First-principles data

Co5Ni3Pt2 in #38, +6.75% [010]/[001] shear strain | DFT-r2SCAN | average nearest-neighbor distance 2.440 Å | shortest center-to-vertex distance in the Ni coordination polyhedron 2.334 Å | longest Ni bond length in the first coordination shell 2.779 Å